First-principles data

| crystal | symmetry | method | result |
|---|---|---|---|
| CuCoZr₂ | P2₁/m | DFT (r2SCAN) | avg. Bader vol. (Zr) 15.1 Å³; avg. Bader vol. (Co) 19.0 Å³; avg. Bader vol. (Cu) 18.4 Å³ |
| Ag₆BrCl₅ | P3m1 | r2SCAN+rVV10 | avg. Bader vol. (Ag) 22.1 Å³; avg. Bader vol. (Br) 30.6 Å³; avg. Bader vol. (Cl) 26.3 Å³ |